{"formula": "Ta3N5", "sg": "Cmcm", "case": "Hf on Ta's site, on the 4c site with 6 N neighbours at a mean 2.08 Å", "xc": "DFT (r2SCAN)", "distance from the Hf atom to its nearest neighbour, N (charge +3) [Å]": 2.08, "displacement of the Hf atom from the lattice site (charge +3) [Å]": 0.16}
{"formula": "YAl3N4", "sg": "Cm, No. 8", "case": "Hf_Y defect, alloy with an ordered atomic arrangement", "xc": "DFT (r2SCAN)", "remark": "this charge state isn't settled", "distance from the Hf atom to its nearest neighbour, N (charge 0) [Å]": 2.03, "displacement of the Hf atom from the lattice site (charge 0) [Å]": 0.13}
{"formula": "alpha-Si3N4", "sg": "P31c", "case": "Hf on Si's site, on the 6c site with 4 N neighbours at a mean 1.74 Å", "xc": "DD-RSH-CAM", "remark": "this charge state isn't settled", "distance from the Hf atom to its nearest neighbour, N (charge +2) [Å]": 1.99, "displacement of the Hf atom from the lattice site (charge +2) [Å]": 1.65, "distance from the Hf atom to its nearest neighbour, N (charge 0) [Å]": 1.98, "displacement of the Hf atom from the lattice site (charge 0) [Å]": 0.13, "distance from the Hf atom to its nearest neighbour, N (charge -1) [Å]": 1.99, "displacement of the Hf atom from the lattice site (charge -1) [Å]": 0.28}
{"formula": "ScAl7N8", "sg": "Cm, No. 8", "case": "Hf_Sc defect, alloy with an ordered atomic arrangement", "xc": "DD-RSH-CAM", "distance from the Hf atom to its nearest neighbour, N (charge +1) [Å]": 2.01, "displacement of the Hf atom from the lattice site (charge +1) [Å]": 0.01, "distance from the Hf atom to its nearest neighbour, N (charge 0) [Å]": 2.02, "displacement of the Hf atom from the lattice site (charge 0) [Å]": 0.12, "distance from the Hf atom to its nearest neighbour, N (charge -1) [Å]": 2.02, "displacement of the Hf atom from the lattice site (charge -1) [Å]": 0.19}
{"formula": "Al7BN8", "sg": "Cm, No. 8", "case": "Hf_Al defect, alloy with ordered site occupancy, 4b crystallographic site with 4 adjacent nitrogen atoms, 1.90 Å away on average", "xc": "DFT (r2SCAN)", "distance from the Hf atom to its nearest neighbour, N (charge 0) [Å]": 2.05, "displacement of the Hf atom from the lattice site (charge 0) [Å]": 0.16, "distance from the Hf atom to its nearest neighbour, N (charge -1) [Å]": 2.05, "displacement of the Hf atom from the lattice site (charge -1) [Å]": 0.15}